Q: What does HSE06 give for a substitutional C dopant neighboring an interstitial F atom in Ge-I (at the experimental lattice constants, -1 charge state, C_2v symmetry) (remark: the cell may be too small)?
A: The C–Ge separation averaged over 4 neighbours of the defect's carbon atom (64-site supercell, single-k-point sampling) is 2.104 Å and the F–Ge separation averaged over 2 neighbours of the defect's fluorine atom (64-site supercell, single-k-point sampling) is 2.144 Å.